{"compound": "amorphous 1:2:1 indium-gallium-zinc oxide", "system": "O atom (of those within 4 Å) whose 1s level changes most at an O vacancy (charge 0)", "method": "r²SCAN with a full core hole", "remark": "such values missed their lab check; a learned potential made the glass; some sites include a lasting rearrangement of the glass", "O K-edge XAS center-of-mass shift vs. the same atom with no defect (avg. of 16 sites) [eV]": 0.00, "O K-edge absorption centroid shift relative to the same atom without the defect, minimum over 16 sites [eV]": -0.37, "ΔE_centroid (O K-edge XAS, same atom with defect minus without, max over 16 sites) [eV]": 0.75, "1σ(ΔE_centroid) for O K-edge absorption over 16 sites [eV]": 0.26, "⟨ΔE_centroid⟩ (O K-edge XAS, same atom with defect minus without, mean over the 4 sites bonded to 2 Ga and 1 Zn) [eV]": -0.12, "shift of the centroid of the O K-edge absorption (relative to the same atom without the defect, mean over the 4 sites where it's bonded to 1 In, 1 Ga and 1 Zn) [eV]": 0.25}
{"compound": "amorphous 2:1:1 indium-gallium-zinc oxide", "system": "hydroxyl's O at interstitial H (charge +1)", "method": "r²SCAN with a full core hole", "remark": "such values missed their lab check; a learned potential made the glass; some sites aren't minima in HSE06; some sites include a lasting rearrangement of the glass", "O K-edge XAS center-of-mass shift vs. the same atom with no defect (avg. of 16 sites) [eV]": 0.98, "O K-edge absorption centroid shift relative to the same atom without the defect, minimum over 16 sites [eV]": 0.72, "ΔE_centroid (O K-edge XAS, same atom with defect minus without, max over 16 sites) [eV]": 1.25, "1σ(ΔE_centroid) for O K-edge absorption over 16 sites [eV]": 0.16}
{"compound": "low-density amorphous InGaZnO4 (5.53 g/cm³)", "system": "O atom (of those within 4 Å) whose 1s level changes most at an O vacancy (charge 0)", "method": "LAK with a full core hole on r²SCAN geometries", "remark": "such values missed their lab check; a learned potential made the glass; some sites may ionize in a larger cell; some sites include a lasting rearrangement of the glass", "O K-edge XAS center-of-mass shift vs. the same atom with no defect (avg. of 16 sites) [eV]": 0.05, "O K-edge absorption centroid shift relative to the same atom without the defect, minimum over 16 sites [eV]": -0.23, "ΔE_centroid (O K-edge XAS, same atom with defect minus without, max over 16 sites) [eV]": 0.31, "1σ(ΔE_centroid) for O K-edge absorption over 16 sites [eV]": 0.16, "⟨ΔE_centroid⟩ (O K-edge XAS, same atom with defect minus without, mean over the 3 sites bonded to 2 Ga and 1 Zn) [eV]": 0.06, "shift of the centroid of the O K-edge absorption (relative to the same atom without the defect, mean over the 5 sites where it's bonded to 1 In, 1 Ga and 1 Zn) [eV]": -0.02}
{"compound": "amorphous 3:1:2 indium-gallium-zinc oxide", "system": "hydroxyl's O at interstitial H (charge +1)", "method": "r²SCAN with a full core hole", "remark": "such values missed their lab check; a learned potential made the glass; some sites include a lasting rearrangement of the glass", "O K-edge XAS center-of-mass shift vs. the same atom with no defect (avg. of 16 sites) [eV]": 0.92, "O K-edge absorption centroid shift relative to the same atom without the defect, minimum over 16 sites [eV]": 0.71, "ΔE_centroid (O K-edge XAS, same atom with defect minus without, max over 16 sites) [eV]": 1.18, "1σ(ΔE_centroid) for O K-edge absorption over 16 sites [eV]": 0.17, "⟨ΔE_centroid⟩ (O K-edge XAS, same atom with defect minus without, mean over the 6 sites bonded to 2 In and 1 Zn) [eV]": 0.89, "shift of the centroid of the O K-edge absorption (relative to the same atom without the defect, mean over the 3 sites where it's bonded to 3 In) [eV]": 1.01}